DFT results

| Formula | Space group | Theory | Result | experiment |
|---|---|---|---|---|
| ThPt | Pm-3m | r²SCAN | enthalpy of formation -1.0 eV per atom | - |
| 2H-MoSe2 | - | HSE06 | calculated band gap Eg 1.6 eV | band gap = 1.1 eV (2H, indirect, bulk) |